NaN3 in C2/m; PBEsol; energy per atom referenced to the R-3m structure -0.02 meV/atom
EuGe2-type CaSi₂ in P-3m1; MACE-MPA-0 (machine-learned potential); energy per atom referenced to the R-3m structure 28.56 meV/atom